DD-PBE0 on HSE06 geometries gives Hf on La's site next to a vacancy of La in hexagonal La2O3 in P-3m1 (charge -1, spin 1/2, about C1 symmetry, nucleus: La with 7 O at 2.36 to 2.86 Å, 2.86 Å from the atom with the most spin) (remark: this charge is never the stable one; not fully relaxed; the isotropic part lacks core polarization) an A_iso(¹³⁹La) of -22.2 MHz and an anisotropic ¹³⁹La hyperfine coupling constant b (A∥ = a + 2b) of -1.67 MHz.